Ti-Ta-Ir-Co compound TiTaIr2Co4 (space group Pmm2, No. 25), neutral Co vacancy defect (site 1 of 4), 32-atom cell
functional: rev-vdW-DF2
density of states within about 0.4 eV of the Fermi level: 1.096 states/eV per atom

In4Al3P5Sb2 (space group Cm), neutral In vacancy (site 3 of 4), 42-atom cell
functional: DFT-r2SCAN
remark: doubtful: the moment doesn't fit the electron count, so bands are partly filled on this k-mesh
calculated widest gap near the Fermi level: 0.309 eV
calculated gap between filled and empty levels: 0.000 eV

In6NP5 (space group P3m1, No. 156), As substitutional on N, 1 in 4
functional: DFT-r2SCAN
substitution energy: -2.05 eV

calcium lead zirconium oxide CaPb3Zr4O12 (space group P1, No. 1), neutral Zr vacancy defect (site 2 of 4), 40-atom cell, from the pure elements
functional: DFT-r2SCAN
defect formation energy: 13.67 eV

calcium iridium phosphide CaIrP (space group I4_1md, No. 109), (100)-oriented surface, 8.3 Å film
functional: r²SCAN+SOC
remark: doubtful: it includes the strain energy of another functional's geometry
surface energy: 1.20 J/m²

lanthanum zinc arsenide La2ZnAs4 (space group P-4m2, No. 115)
functional: DFT-r2SCAN
lattice constant a: 4.006 Å
lattice constant c: 10.44 Å
density: 6.376 g/cm³
mean distance to the nearest neighbour: 2.760 Å
mean distance from Zn to its 4 nearest neighbours: 2.509 Å

Pd-Sn compound Pd2Sn3 (space group P6_3/mmc, No. 194), In substitutional on Pd, 1 in 12
functional: DFT-HSE06
density of states within about 0.4 eV of the Fermi level: 0.322 states/eV per atom

vysotskite (PdS) (space group P42/m)
functional: DFT-PBEsol
energy of formation: -0.43 eV per atom
expt.: formation enthalpy = -75 kJ/mol, or -0.389 eV/atom